L12 CrPt<sub>3</sub> (Pm-3m), Ru dopant on a Pt site, site fraction 1/24 | DFT-PBEsol (remark: doubtful) | lattice constant a 3.856 Å | avg. dopant–NN distance (12 neighbors) 2.694 Å | relative change in volume per atom -0.461 %
fct CoPt | PBEsol+DMFT | maximum long-time d-shell magnetic moment in the paramagnetic phase 1.239 μB | maximum short-time (τ = 0) d-shell moment 1.786 μB
orthorhombic NbFe<sub>4</sub>B<sub>2</sub> (Cmmm), (100) face, film thickness 5.0 Å | HSE12s (remark: doubtful) | workfunction 4.42 eV
rhombohedral Cd<sub>2</sub>Zn<sub>2</sub>Se<sub>3</sub>Te (R3m), (11-20) face, film thickness 4.2 Å | HISS+SOC | computed E<sub>g</sub> 3.17 eV
Ti2ZnAl (P4/mmm), neutral Ti-on-Zn antisite, 32-atom cell, from the pure elements | vdW-DF2 (remark: doubtful: it includes the strain energy of another functional's geometry) | ΔE<sub>f</sub> 0.97 eV
TaMn2Si (Fm-3m), Zn substituting for Si, 1 in 8 | HSE12 (remark: doubtful: the cells may be in different spin or electronic states, so their differences needn't come from the stated change) | N(E) within ~0.4 eV of E<sub>F</sub> 0.171 states/eV per atom | largest atomic spin magnetic moment 0.975 μB
Cd2Zn3S2Se3 (R3m) | Stillinger-Weber (force field) | elastic tensor component C<sub>44</sub> 31.42 GPa | Poisson's ratio (Voigt–Reuss–Hill average) 0.282 | polycrystalline longitudinal sound velocity 4.706 km/s | transverse sound velocity v<sub>t</sub> of the polycrystalline aggregate 2.593 km/s | elastic Debye temperature θ<sub>D</sub> 300.3 K
orthorhombic BeCdSe<sub>2</sub> (Pna2<sub>1</sub>), (010) face, film thickness 11.9 Å | TASK | electron affinity χ 2.60 eV
tetragonal CaZnIn<sub>5</sub> (P4/mmm), Hg dopant on a Zn site, site fraction 1/4 | WC | N(E) within ~0.4 eV of E<sub>F</sub> 0.423 states/eV per atom
ZrPd2In, (110) film, about 9 Å thick | hybrid DFT (HSE06) | N(E) within ~0.2 eV of E<sub>F</sub> 0.479 states/eV per atom
triclinic In<sub>2</sub>Ga<sub>2</sub>Al<sub>3</sub>Sb<sub>7</sub> (P1), neutral In vacancy (site 1 of 2), supercell of 28 atoms | HSE03 | computed largest spacing between adjacent energy levels near the Fermi level 0.749 eV | computed E<sub>LUMO</sub> − E<sub>HOMO</sub> 0.000 eV
cubic Ca<sub>6</sub>SnSiNF (F-43m) | HSEsol+SOC | median optical transition energy 2.719 eV
CdInSbS (R3m) | hybrid DFT (HSE06) (remark: doubtful: it includes the strain energy of another functional's geometry) | E<sub>form</sub> -0.42 eV/atom
tetragonal CaCoSi (P4/nmm) | PET-OMat-S (machine-learned potential) | E<sub>form</sub> -0.54 eV/atom
ilmenite-type magnesium metagermanate, Na dopant on a Mg site, site fraction 1/8 | DFT (r2SCAN) | lattice constant a 4.957 Å | lattice parameter c 13.89 Å | avg. dopant–NN distance (6 neighbors) 2.226 Å | relative change in volume per atom 1.605 %
Ir2Si (Pnma) | DFT-PBEsol | N(E) within ~0.4 eV of E<sub>F</sub> 0.477 states/eV per atom